an O vacancy near the interface of amorphous ZrO2 on amorphous SiO2 (4.0 Å into the amorphous ZrO2 from interface 2, at a site bonded to 3 Zr) was studied in HISS (remark: one site in one model; shallow levels aren't counted; a nearby site is lower; a lower state of another sort isn't counted; a charge that is stable in HSE06 wasn't tried in r2SCAN; a lower structure may be missing), where its energetically favored charge state with the Fermi level at the top of the valence band of amorphous ZrO₂ equals 2 e and its q at EF = E_CBM of amorphous ZrO₂ equals -1 e. Within HSE06, oxygen-vacancy–fluorine complex near the interface of an amorphous ZrO₂ film on amorphous Al₂O₃ (distance from interface 1 into the amorphous Al₂O₃: 5.2 Å) (remark: one site in one model; shallow levels aren't counted; a nearby site is lower; a lower state of another sort isn't counted) is found to have an energetically favored charge state with the Fermi level at the top of the valence band of amorphous ZrO₂ of 3 e and a q at EF = E_CBM of amorphous ZrO₂ of 1 e.